Calculated properties

Task: estimate the DFT (PBE) result for AlCu (P4/mmm).
Answer: computed bandgap energy 0.00 eV
When AlCu (C2/m) is measured, the band gap is 0 eV (metallic, no gap).

Task: estimate the DFT (r2SCAN) result for Ta2TiC3 (P-3m1).
Answer: ab-plane electron-phonon resistivity at 300 K 19.27 μΩ cm, phonon-limited resistivity along the c axis at 300 K 17.91 μΩ cm, electron-phonon coupling constant λ 0.685 and electronic mean free path at T = 300 K 4.823 nm